{"formula": "Al7Ag4", "sg": "#1", "case": "neutral Ag vacancy (V_Ag) (site 4 of 4), 33-site supercell, μ_Al at the Al-rich limit", "xc": "PBEsol", "formation energy [eV]": 0.65}
{"formula": "SnPtO4", "sg": "P2/m", "case": "neutral O vacancy (next to 2 Pt and 1 Sn), 24-atom cell, from the pure elements", "xc": "SOGGA", "remark": "doubtful: it includes the strain energy of another functional's geometry", "formation energy [eV]": 2.98}
{"formula": "ZnPt5Rh4", "sg": "#123", "case": "(110) surface plane, 5.8 Å thick layer", "xc": "HSE06", "remark": "doubtful: it includes the strain energy of another functional's geometry", "surface energy per unit area [J/m^2]": 2.19}
{"formula": "majindeite (Mo3Mg2O8)", "xc": "HSE06", "remark": "doubtful: it includes the strain energy of another functional's geometry", "formation energy from the elements [eV/atom]": -2.20}
{"formula": "Y6NiBr10", "sg": "P-1", "case": "(001) surface, 8.3 Å film", "xc": "MACE-MPA-0 (machine-learned potential)", "surface energy per unit area [J/m^2]": 0.06}
{"formula": "Cu4C4N4TeSeS2", "sg": "Cm", "xc": "MACE-MPA-0 (machine-learned potential)", "formation energy from the elements [eV/atom]": 0.16}
{"formula": "Ag4SiGeTe6", "sg": "#8", "xc": "PBEsol", "cell volume per atom [A^3/atom]": 29.9}
{"formula": "MnFrBr3", "sg": "#194", "xc": "HSE06", "remark": "not the ground state", "maximum atom-resolved spin moment [Bohr magnetons]": 4.660}